(101) Mn2Fe6GeAs7 surface [Pm, #6]; RPBE; RPBE adsorption energy of H -0.13 eV; RPBE adsorption energy of S -0.86 eV; difference in energy of adsorption (H minus S) at the GGA-RPBE level 0.73 eV
Ni4RhGaAl4 [R3m, #160]; HSE06+D3; magnetic moment per atom 0.00 μ_B/atom
(100) CsCu2NbO4 surface [I4/mcm, #140]; r2SCAN meta-GGA; surface energy σ 0.13 J m-2
(100) KIrTe3 surface [P21/m, #11]; r2SCAN+rVV10; surface energy σ 0.37 J m-2
Ca2MnN3 [C2/c]; r2SCAN meta-GGA; theoretical smallest direct band-gap energy Eg,dir 0.53 eV
Si9O2N6 [P21], (10-3) surface; r2SCAN meta-GGA; VBM depth below vacuum 5.08 eV
Ga2GeO5 [Pbam, #55]; HSE06 hybrid DFT; volumetric mass density 5.24 g/cm3; ΔE vs. competing phases 91 meV per atom [measured: Ga2GeO5 (Pnnm): density = 4.98 g/cm³]
(10-2) Nb10O23 surface [C2/m, #12]; r2SCAN meta-GGA; surface energy σ 0.82 J m-2
RbKLa2S4 [Pnma, #62], Ca-on-La substitution; r2SCAN+rVV10, against HSE06's band edges; dopant acceptor level above the VBM 0.80 eV; ionization energy of the deepest defect level, measured from the nearer band edge 0.80 eV
Cs4NaSnWO3F9 [Pm, #6]; r2SCAN meta-GGA; E_form -2.86 eV/atom
CsSc2OTeSe [P4mm, #99]; r2SCAN meta-GGA; volumetric mass density 4.73 g/cm3; ΔE vs. competing phases 51 meV per atom; cohesive energy 4.91 eV/atom; electronic density of states at the Fermi level N(EF) 0.43 per eV per atom
Pt2Sc2O7 [Imma]; r2SCAN meta-GGA; E_form -2.06 eV/atom
Mg7HfSn7GeF48 [R3, #146]; r2SCAN meta-GGA; bulk modulus B 19 GPa
La2O [P4/mmm, #123]; r2SCAN meta-GGA; elongation of the Wulff polyhedron 1.11; flatness of the Wulff construction 1; dominant facet family's share of the equilibrium crystal shape (ECS) area 32 %; weighted surface energy γ̄ (Wulff shape) 0.78 J m-2; formation energy of a 5 nm nanoparticle -1.863 eV/atom; sphericity of the equilibrium crystal shape 0.94
1T-ZrTe2; r2SCAN+D4; average volume per atom 31.5 Å³ per atom
CuHg [P4/nmm]; r2SCAN meta-GGA; magnetic moment per atom 0.00 μ_B/atom
(101) Yb4SiTe2 surface [I-42d, #122]; r2SCAN meta-GGA (remark: may be polar); surface energy σ 0.70 J m-2
Ca3Y3Ir4Ge2Si4 [Amm2, #38]; r2SCAN meta-GGA; magnetic moment per atom 0.00 μ_B/atom
Zn4InAl5S12 [P1], (10-1) surface; r2SCAN meta-GGA; surface energy σ 0.57 J m-2
TaNiAs2 [P63/mmc]; r2SCAN meta-GGA; bulk modulus B 163 GPa
CuMgBeAlS4 [Pc, #7]; r2SCAN meta-GGA; conduction-band density of states effective mass 0.71 m₀; DOS effective mass md* for holes 8.91 m₀; smallest splitting between the lowest and next conduction bands near the conduction band minimum 0.19 eV; effective electron mass mn* in the direction of lowest mass 0.33 m₀; electron effective mass in the heaviest direction 0.78 m₀; energy of the next band above the CBM at the same k-point, relative to the CBM 0.26 eV
(001) Sm(HSeO3)(SeO3)·2H2O surface [P212121, #19]; r2SCAN+rVV10 (remark: 4f levels left out); VBM depth below vacuum 6.44 eV
(114) RbBa2Sr2Ca2H5S4 surface [I4/mmm, #139]; r2SCAN meta-GGA; surface energy σ 0.41 J m-2
Ir2Be2Zn [I4/mmm, #139]; r2SCAN meta-GGA; magnetic moment per atom 0.00 μ_B/atom
PbS2 [Pa-3]; HSE06 hybrid DFT; theoretical smallest direct band-gap energy Eg,dir 1.83 eV
HfTaN3 [R3c, #161]; HSE06 hybrid DFT; B (HSE06) 254 GPa; HSE06 shear modulus G 101 GPa; HSE06 Young's modulus 267 GPa
CaPb2MgTe2O12 [P-3, #147]; G0W0@r2SCAN; quasi-particle gap from single-shot GW 3.59 eV
Fe7N2 [C2221]; r2SCAN meta-GGA; bulk modulus B 162 GPa
Mg15Ga4O21 [Cm, #8]; HSE06 hybrid DFT; theoretical smallest direct band-gap energy Eg,dir 4.94 eV; volumetric mass density 4.21 g/cm3
NaPb2BiSe2S2 [R-3m, #166]; HSE06 with spin-orbit coupling; theoretical band gap 0.64 eV
Zr3Ru4Bi [R-3m], (0001) surface; RPBE; RPBE adsorption energy of N -1.10 eV
LiCuO2 [Cmcm, #63]; r2SCAN meta-GGA; elastic shear modulus 43 GPa; elastic modulus 112 GPa